{"compound": "BeCdGe₂As₄", "space_group": "I-4, #82", "method": "r²SCAN", "formation energy [eV/atom]": -0.2}